Crystal	Space group	Case	Theory	Remark	Result
Hf[N(CH3)2]4 on pristine Ti(0001)	-	coverage 0.84 per nm², intact	rev-vdW-DF2	the program warned about an electronic state; may include a change of the slab's magnetic state; at best metastable, as a reacted form is lower in r2SCAN+rVV10	shortest Hf(adsorbate)-Ti(surface) bond length 2.92 Å
β-ZrF4(100) with one added ZrF4 unit	-	reaction Zr* + 4 F* + 3 Al(CH3)3(g) → ZrF(CH3)3(g) + 3 AlF(CH3)2(g) at the added Zr atom (originally bonded to 6 F), 1.54 nm² cell	RPBE//r2SCAN+rVV10	r2SCAN+rVV10 missed its lab check on which materials etch	total reaction energy per atom removed 0.87 eV
2H-molybdenum diselenide	P6_3/mmc	Na_Mo	r2SCAN+rVV10 with HSE06 band edges	-	(0/-1) acceptor level above the valence band 0.40 eV; (0/-1) acceptor level below the conduction band 0.99 eV; (-1/-2) double acceptor level above the valence band 0.92 eV; (-1/-2) double acceptor level below the conduction band 0.47 eV
gaseous ZnCpMe	-	name: (cyclopentadienyl)(methyl)zinc	ωB97M-V//ωB97X-D3(BJ)	not checked against measurements	vertical ionization energy 8.61 eV; adiabatic IP (cation undergoes rearrangement) 8.16 eV
TaN	P-6m2	Ni migration by the interstitial mechanism	optB86b-vdW on r2SCAN geometries	not checked against measurements	migration barrier within the (001) plane 4.16 eV; upper-bound activation energy for migration in three dimensions 4.59 eV; solution energy at the highest saddle point, relative to bulk Ni 10.51 eV
reaction RuCp2* → Ru(Cp)* + (Cp)* on Ru(10-15) precovered with 1.8 (Cp) per nm²	-	1.69 nm² cell	rev-vdW-DF2	this method missed its lab check on clean surfaces' barriers; the barrier may be too high, as the path starts above the reactants' lowest state	E_a from the adsorbed reactant 0.63 eV; E_TS relative to the gas-phase reactant -1.47 eV
cyclo[CH(SiI3)CHCHCHCH]* → C5H5* + SiI3* on the Si-terminated (011) surface of MnP-type RhSi (b < a < c)	-	-	rev-vdW-DF2	this method missed its lab check; a reactant or product has no intact minimum	E_a from the adsorbed reactant 1.03 eV; E_TS relative to the gas-phase reactant -0.87 eV
diamond (carbon)	-	Cu_C, charge +1, spin 1, about C3v symmetry, nucleus: C with 3 C at 1.49 to 1.52 Å and 1 Cu at 1.79 Å, 1.79 Å from the atom with the most spin, mean of 3 alike	HSE06	-	isotropic HFCC for ¹³C 29.2 MHz; ¹³C anisotropic hyperfine parameter b (A∥ = a + 2b) 22.6 MHz; atomic spin population (Voronoi partitioning) 0.363 electrons; s contribution to the site's PAW-sphere spin magnetisation 0.016 electrons; l = 1 component of the spin population in the atom's PAW sphere 0.240 electrons